Computed values

| Crystal | System | Theory | Remark | a_iso(¹⁴N) [MHz] | Dipolar hyperfine coupling T of ¹⁴N (A∥ = A_iso + 2T) [MHz] | ¹⁴N nuclear quadrupole coupling constant [MHz] | ∫(ρ↑ − ρ↓) dV over the atom's Voronoi cell [electrons] |
|---|---|---|---|---|---|---|---|
| aluminum nitride | O_{N}-Zr_{Al} complex, charge 0, spin 1, about Cs symmetry, nucleus: N with 4 Al at 1.91 to 1.93 Å and 1 Zr at 2.69 Å, 2.69 Å from the atom with the most spin | DD-PBE0 on HSE06 geometries | the ground state is unsure | 7.78 | -0.87 | 0.87 | 0.088 |